{"compound": "Nb4GaTe6Se2", "space_group": "Imm2, orthorhombic", "system": "neutral tellurium-on-niobium antisite defect (next to 3 Nb, 1 Se and 5 Te), 26-atom cell", "method": "r2SCAN meta-GGA", "density of states within about 0.4 eV of the Fermi level [states/eV per atom]": 0.381}
{"compound": "(010)-oriented Ti2Te3 surface", "space_group": "C2/m, monoclinic", "system": "5.6 Å film", "method": "r2SCAN meta-GGA", "mean distance to the nearest neighbour [Å]": 2.661, "distance between the film's outermost nuclei [Å]": 4.595, "shortest distance between two atoms [Å]": 2.581}
{"compound": "La2Ru5Si4", "space_group": "Fmmm, orthorhombic", "method": "PET-OMat-S (machine-learned potential)", "formation energy [eV per atom]": -0.74}
{"compound": "YHf2N3", "space_group": "P-3m1, trigonal", "method": "PET-OMAD-S (machine-learned potential)", "remark": "without LO-TO splitting", "highest zone-center phonon [cm⁻¹]": 551}
{"compound": "Sc5S6", "space_group": "C2/m, monoclinic", "system": "yttrium-on-scandium substitution (site 3 of 3), 1 in 15", "method": "GAM", "substitution energy [eV]": -0.21}
{"compound": "Zr2ZnAl", "space_group": "I4/mmm", "system": "(100) surface, 10.7 Å film", "method": "r2SCAN meta-GGA", "mean distance to the nearest neighbour [Å]": 2.907, "distance between the film's outermost nuclei [Å]": 8.718, "shortest distance between two atoms [Å]": 2.865}
{"compound": "lithium hexachlorohafnate", "space_group": "R-3, rhombohedral", "system": "atomically thin sheet, 2 layers", "method": "HISS", "ionization energy [eV]": 9.69}
{"compound": "WMo3S4Te4", "space_group": "Pmm2, orthorhombic", "system": "neutral molybdenum-on-tellurium antisite defect (next to 3 Mo), 24-atom cell", "method": "SCAN+rVV10", "computed gap between filled and empty levels [eV]": 0.000}
{"compound": "RaO", "space_group": "Fm-3m", "system": "(110) surface, 22.1 Å film", "method": "HSE06 hybrid DFT", "surface energy [J/m²]": 0.67}
{"compound": "(100)-oriented La3PtTe2 surface", "space_group": "I4/mmm, tetragonal", "system": "6.7 Å film", "method": "PET-OMat-S (machine-learned potential)", "surface energy [J/m²]": 0.70}
{"compound": "Zr2PtPdAl2", "space_group": "Amm2", "method": "PET-OMAD-S (machine-learned potential)", "volume [Å³ per atom]": 16.8}
{"compound": "Sc3HfAl8", "space_group": "P3m1, trigonal", "system": "neutral scandium-site vacancy (next to 12 Al, 1 Hf and 3 Sc), 36-atom cell", "method": "HSE12s", "density of states within about 0.4 eV of the Fermi level [states/eV per atom]": 0.440}
{"compound": "(0001)-oriented TiZn3 surface", "space_group": "P6_3/mmc, hexagonal", "system": "10.7 Å film", "method": "PET-OMAD-S (machine-learned potential)", "surface energy [J/m²]": 1.57}
{"compound": "Zn4S3Se", "space_group": "P6_3mc, hexagonal", "system": "bismuth-on-selenium substitution, 1 in 6", "method": "DFT-LDA", "remark": "doubtful: it includes the strain energy of another functional's geometry", "substitution energy [eV]": 3.05}
{"compound": "Sr2Pt2GaAl", "space_group": "C2/c, monoclinic", "method": "r2SCAN meta-GGA", "density of states within about 0.4 eV of the Fermi level [states/eV per atom]": 0.543}
{"compound": "Y4SiGeS2", "space_group": "I-4m2", "system": "(100) surface, 8.5 Å film", "method": "optB88-vdW", "density of states within about 0.2 eV of the Fermi level [states/eV per atom]": 0.255}